{"compound": "monoclinic Ge4SSe3", "space_group": "Pm, No. 6", "system": "+2% biaxial strain in the (001) plane, other dimensions held", "method": "rev-vdW-DF2", "CBM effective mass [m_e]": 0.25}
{"compound": "rhombohedral TiZnCSe", "space_group": "R3m, No. 160", "method": "DFT-PBE", "CBM effective mass [m_e]": 0.88}